amorphous InGaZnO4 cooled from the melt at 270 K/ps, O atom (bonded to 1 In and 2 Zn; 2.70 Å from the defect) at an O vacancy (charge 0; the missing O was bonded to 1 In, 1 Ga and 1 Zn; nearest metals Zn at 1.3 Å, Ga at 2.0 Å, In at 2.4 Å, Ga at 3.2 Å and Ga at 3.5 Å)
functional: LAK on r2SCAN geometries
remark: such values missed their lab check; a learned potential made the glass
C_Q (e²qQ/h) of ¹⁷O: 3.90 MHz